Task: estimate the B2GP-PLYP-D3(BJ)//ωB97X-D3(BJ) result for gaseous InCl3(thf) (name: trichloro(tetrahydrofuran)indium) (remark: not checked against measurements).
Answer: vertical ionization energy 10.89 eV, adiabatic ionization energy 9.90 eV, vertical electron affinity 0.13 eV, adiabatic electron affinity (the anion is in loosely held pieces) 1.47 eV and anion vertical detachment energy (the anion is in loosely held pieces) 3.66 eV

Task: estimate the B2GP-PLYP-D3(BJ)//ωB97X-D3(BJ) result for gaseous NbO2 (name: niobium dioxide) (remark: not checked against measurements).
Answer: vertical ionization energy 7.68 eV, vertical electron affinity 1.48 eV, adiabatic electron affinity 1.57 eV and anion vertical detachment energy 1.57 eV

Q: What does ωB97M-V//ωB97X-D3(BJ) give for gaseous SnMe3(OAc) (name: (acetato)trimethyltin) (remark: not checked against measurements)?
A: The vertical ionization energy is 9.73 eV and the adiabatic ionization energy is 8.35 eV.

Q: What does PBE0-D3(BJ)//ωB97X-D3(BJ) give for gaseous HfCp(OH)2 (name: (cyclopentadienyl)dihydroxohafnium) (remark: not checked against measurements)?
A: The vertical ionization energy is 5.96 eV, the adiabatic ionization energy is 5.86 eV, the adiabatic electron affinity is 0.08 eV and the anion vertical detachment energy is 0.58 eV.

Task: estimate the B2GP-PLYP-D3(BJ)//ωB97X-D3(BJ) result for gaseous V(vinyl)Cl3 (name: trichloro(vinyl)vanadium) (remark: not checked against measurements).
Answer: vertical ionization energy 8.16 eV, adiabatic ionization energy (the cation is rearranged) 8.78 eV, vertical electron affinity 2.72 eV and adiabatic electron affinity 3.20 eV

Task: estimate the ωB97M-V//ωB97X-D3(BJ) result for gaseous Pd(OAc)2 (name: bis(acetato)palladium) (remark: not checked against measurements).
Answer: vertical ionization energy 9.63 eV, adiabatic ionization energy 9.51 eV, vertical electron affinity 0.83 eV and adiabatic electron affinity 2.16 eV

Q: What does r²SCAN-D4//ωB97X-D3(BJ) give for gaseous Zn(SiCl3)Cl (name: chloro(trichlorosilyl)zinc) (remark: not checked against measurements)?
A: The vertical ionization energy is 10.19 eV, the adiabatic ionization energy is 9.70 eV, the vertical electron affinity is 0.34 eV, the adiabatic electron affinity is 1.40 eV and the anion vertical detachment energy is 2.55 eV.

Q: What does r²SCAN-D4//ωB97X-D3(BJ) give for gaseous MnOBr (name: bromooxomanganese) (remark: not checked against measurements)?
A: The vertical ionization energy is 9.74 eV, the adiabatic ionization energy (the cation is rearranged) is 9.72 eV, the vertical electron affinity is 2.61 eV, the adiabatic electron affinity is 2.80 eV and the anion vertical detachment energy is 2.88 eV.

Task: estimate the B2GP-PLYP-D3(BJ)//ωB97X-D3(BJ) result for gaseous MnF4 (name: manganese tetrafluoride) (remark: not checked against measurements; the double hybrid and the other functionals disagree; spin-contaminated).
Answer: vertical ionization energy 14.07 eV

Task: estimate the ωB97M-V//ωB97X-D3(BJ) result for gaseous Al(NEt2)2 (name: bis(diethylamido)aluminium) (remark: not checked against measurements).
Answer: vertical ionization energy 6.67 eV, adiabatic ionization energy 5.31 eV, vertical electron affinity 0.71 eV, adiabatic electron affinity 1.31 eV and anion vertical detachment energy 1.62 eV

Task: estimate the r²SCAN-D4//ωB97X-D3(BJ) result for gaseous AuMe(PF3) (name: methyl(trifluorophosphine)gold) (remark: not checked against measurements).
Answer: vertical ionization energy 9.45 eV, adiabatic ionization energy 9.01 eV, adiabatic electron affinity 0.62 eV and anion vertical detachment energy 2.99 eV

Q: What does B2GP-PLYP-D3(BJ)//ωB97X-D3(BJ) give for gaseous Ru(C2H4)(CO)4 (name: tetracarbonyl(ethylene)ruthenium) (remark: not checked against measurements)?
A: The vertical ionization energy is 8.61 eV, the adiabatic ionization energy is 7.74 eV, the adiabatic electron affinity is 0.59 eV and the anion vertical detachment energy is 1.72 eV.